Simulation summary

alpha-Zn2BaAs2, hydrogen interstitial by HSE06 -> transition level above valence band (+1/-1) 0.28 eV, transition level below conduction band (+1/-1) 0.50 eV
F-43m CdTe(100) on I-42d ZnSnSb2(100), fit 3 by r2SCAN+rVV10 -> work of separation 1.03 J/m², interface dipole 0.01 eV
CrAg2BaSe4 (I222, No. 23) by r2SCAN + SOC -> orbital moments (spins along b, Se) 0.004 μB
MoIrSe4 (P1, No. 1) by r2SCAN+rVV10 shifted to the HSE06 gap -> refractive index at 589 nm (perpendicular to the ac plane) 3.66, refractive index at 589 nm (along c) 4.76, refractive index at 589 nm (along a) 5.12
Al4In3AuBa2 (P-4m2, No. 115), Mössbauer signal from 197Au nuclei by r²SCAN -> quadrupole splitting (Au) -1.20 mm/s, field gradient Vzz (Au) -11.3 ×10²¹ V/m², field gradient's asymmetry (Au) 0.00
CaNb on an amorphous SiO2 substrate by r²SCAN (remark: a learned potential made the glass; the effective work function missed its lab check) -> unrelaxed work of separation 2.310 J/m²
TaC(100)–1L MoTe2 interface by r2SCAN+rVV10 -> change of vacuum level on adding the sheet 0.398 eV
kermesite (Sb2OS2) (P-1), F on O's site, site 2i at 0.03 0.4 0.07, in the growth that favours it most by r2SCAN+rVV10 with HSE06 band edges (remark: further charges may be stable) -> formation energy with Fermi level in mid gap -0.03 eV
Ge3As2Te6 (R3m, No. 160) by HSE06 + SOC -> undoped Seebeck coefficient (300 K) 46 μV/K
Ga4PtRh2Ru (R-3m, No. 166) by r²SCAN -> field gradient Vzz (Pt) 3.88 ×10²¹ V/m², field gradient's asymmetry (Pt) 0.00
Pt6Rh2V (C2/m, No. 12) by r2SCAN + SOC -> orbital moments (spins along b, Rh) 0.022 μB, orbital moments (spins along [1 0 0.84], V) 0.035 μB, orbital moments (spins along [1 0 0.84], Rh) 0.013 μB
Hf3O3N2 (Cm, No. 8), antisite oxygen on the nitrogen sublattice, Wyckoff 2a (0.82, 0, 0.06), at the chemical potential limit that most favors the defect by r2SCAN with HSE06 band edges -> formation energy with Fermi level in mid gap -0.60 eV
PtO (P42/mmc, No. 131) by HSE06 + SOC -> undoped Seebeck coefficient (600 K) 253 μV/K, undoped Seebeck coefficient (900 K) 121 μV/K
Y4CoAu3 (P4/mmm) by r2SCAN + SOC -> magnetic anisotropy constant 0.96 MJ/m³, magnetic anisotropy energy 1.1 meV per magnetic atom
GaPd9V2 (P4/mmm, No. 123) by r2SCAN + SOC -> orbital moments (spins along c, V) 0.002 μB, orbital moments (spins along a, V) 0.007 μB
K6I2Br3 (C2/m, No. 12) by HSE06 -> theoretical least direct gap 0.89 eV, theoretical band gap with spin-orbit coupling 0.60 eV
Al2MgSe4 (R-3m, No. 166) by HSE06 + SOC -> undoped carriers of each sign (900 K) 2.4e+14 per cm³
MgFeB14 (Imma) by r²SCAN (remark: With all its spins parallel, the crystal lies 141 meV per spin above this order in r2SCAN, which is far more than in the model. So its spins don't follow the model, and none of these values can be relied on) -> Curie Weiss temperature -385 K
Ba2Ir3AuSn4 (P-4m2) by r²SCAN -> field gradient Vzz (Au) 15.2 ×10²¹ V/m², field gradient's asymmetry (Au) 0.00
In2ZnSe2S2 (C2, No. 5) by r2SCAN+rVV10 -> rms displacement at 298 K (Zn, a) 0.115 Å, rms displacement at 298 K (Zn, b) 0.123 Å, rms displacement at 298 K (Zn, c) 0.117 Å, rms displacement at 298 K (In, a) 0.111 Å, rms displacement at 298 K (In, b) 0.111 Å, rms displacement at 298 K (In, c) 0.116 Å
ordered AgTe0.5S1.5 (Cc, No. 9) by r²SCAN -> rms displacement at 298 K (S, a) 0.136 Å, rms displacement at 298 K (S, b) 0.130 Å, rms displacement at 298 K (S, c) 0.157 Å
ordered In0.6Ga0.4 (P4/mbm, No. 127) by r²SCAN -> energy above hull 78 meV/atom
cubic BaZrO3 (Pm-3m), interstitial Zr by r2SCAN with HSE06 band edges -> transition level below conduction band (-1/-2) 0.22 eV
Cu4In3AlSe8 (P1), holes by r2SCAN + SOC (remark: The undoped crystal's own electrons and holes change the coefficient by 10 μV/K or more up to 10¹⁹ per cm³ at 600 K and up to 10²⁰ at 900 K, and the second set's often at heavier doping and lower temperature too. Those values, of which some even have their sign reversed, hang on the gap, and on giving electrons and holes the same relaxation time. r2SCAN usually makes a gap too narrow. HSE06 gives these bands a gap of 1.01 eV) -> highest power factor over relaxation time (600 K) 33 ×10¹⁰ W/(m K² s), highest power factor over relaxation time (900 K) 48 ×10¹⁰ W/(m K² s)
V2CaO6 (C2/m, No. 12), lanthanum replacing calcium, at the chemical potential limit most favorable to the defect by r2SCAN with HSE06 band edges (remark: further charges may be stable) -> formation energy with Fermi level at valence band top (charge 0) 1.18 eV
Ag2H2F5 (C2/m, No. 12) by r2SCAN shifted to the HSE06 gap -> refractive index at 589 nm 0.78
Pb3PtBa (I4mm, No. 107) by r²SCAN -> field gradient Vzz (Pt) -2.90 ×10²¹ V/m², field gradient's asymmetry (Pt) 0.00
NiSrN (P4/mmm, No. 123) by r²SCAN -> nearest neighbours (Ni–N) 1.76 Å, nearest neighbours (Sr–N) 2.70 Å
rhombohedral perovskite CrLaO3 by r2SCAN + SOC -> magnetic anisotropy constant 0.090 MJ/m³, magnetic anisotropy energy 0.033 meV per magnetic atom
Cd2BeO3 (Cmc21), O vacancy, site 4a at 0 0.41 0.16 by r2SCAN with HSE06 band edges (remark: further charges may be stable) -> transition level below conduction band (+2/+1) 0.30 eV, transition level below conduction band (+1/0) 0.18 eV
Ni5Co6Fe (Immm, No. 71) by r2SCAN + SOC -> orbital moments (spins along b, Fe) 0.051 μB, orbital moments (spins along a, Fe) 0.058 μB
ThIBr (P3m1, No. 156) by r2SCAN+rVV10 -> electrons per atom (filled shells, Th 6d) 2.8, electrons per atom (filled shells, Th 5f) 0.5, band centre from the valence band top (filled shells, Th 5f) -1.93 eV, electrons per atom (filled shells, I 5p) 5.0, band centre from the valence band top (filled shells, I 5p) -3.64 eV, electrons per atom (filled shells, Br 4p) 5.2